Calculated properties

orthorhombic FeCoNi$_2$ [Pmm2] by vdW-DF -> formation energy -0.1 eV per atom
orthorhombic Rh$_2$CoPtAl$_4$ [Cmmm] by r2SCAN -> formation energy -1.0 eV per atom
AgAu2 [Cmcm] by PET-OMat-S (machine-learned potential) -> formation energy -0.1 eV per atom
KNaNb2O6 [R3] by vdW-DF2 (remark: doubtful: it includes the strain energy of another functional's geometry) -> formation energy -2.9 eV per atom
tetragonal YNi$_2$B$_2$Si [I4/mmm] by rSCAN (remark: doubtful: it includes the strain energy of another functional's geometry) -> formation energy -0.2 eV per atom
tetragonal BaAl$_2$Te$_4$ [I422] by revPBE -> formation energy -0.9 eV per atom
rhombohedral MnCo$_3$PbSi$_3$ [R3] by optB88-vdW (remark: doubtful: it includes the strain energy of another functional's geometry) -> formation energy 0.0 eV per atom
cubic ScTaMo$_4$ [F$\bar{4}$3m] by rSCAN (remark: doubtful: it includes the strain energy of another functional's geometry) -> formation energy 0.0 eV per atom
ZrSn3Te8 [P-3m1] by LDA (remark: doubtful: it includes the strain energy of another functional's geometry) -> formation energy -0.2 eV per atom
monoclinic Mo$_4$S$_3$Se$_4$Te [Cm] by r²SCAN+D3(BJ) -> formation energy -0.8 eV per atom
tetragonal TiO$_2$ [P4$_2$/nmc] by PBE -> formation energy -2.9 eV per atom; vs lab value: TiO2 (rutile, P42/mnm): formation enthalpy -945 kJ/mol, or -3.26 eV/atom (298.15 K)
tetragonal Pb$_2$TiSnO$_6$ [P4/mmm] by PBE -> formation energy -1.8 eV per atom
hexagonal La$_2$BiAlO$_6$ [P$\bar{6}$m2] by AM05 (remark: doubtful: it includes the strain energy of another functional's geometry) -> formation energy -2.8 eV per atom
cubic Nb$_6$AlSb [Pm$\bar{3}$] by PBEsol -> formation energy -0.3 eV per atom
cubic CoNi$_2$ [Fm$\bar{3}$m] by r2SCAN (remark: doubtful: it includes the strain energy of another functional's geometry) -> formation energy 0.5 eV per atom
TiTaRu2 [P4/mmm] by PBEsol -> formation energy -0.5 eV per atom